Calculated properties

Q: What does LDA give for the (010) surface of Sr4O3F2 (C2/m) (5.4 Å film) (remark: doubtful: it includes the strain energy of another functional's geometry)?
A: The γ_surf is 1.28 J m-2.

Task: estimate the r2SCAN result for an orthorhombic antiperovskite Sr₃SiO(001) slab (thickness t = 3.5 Å).
Answer: γ_surf 0.72 J m-2

Task: estimate the rMS-RPBEl result for the (010) surface of GaAl3BAs5 (Imm2) (7.7 Å film) (remark: doubtful: it includes the strain energy of another functional's geometry).
Answer: γ_surf 0.61 J m-2

Q: What does PBEsol give for a trigonal InAlPSb(112̄0) slab (P3m1) (thickness t = 6.4 Å)?
A: The γ_surf is 0.58 J m-2.